First-principles data

TaAg2Al3 (P4mm) was studied in MACE-MPA-0 (machine-learned potential), where its volume equals 16.5 Å³/atom. Within r2SCAN meta-GGA, orthorhombic Al2InNP2 (Imm2) is found to have a volume of 18.3 Å³/atom.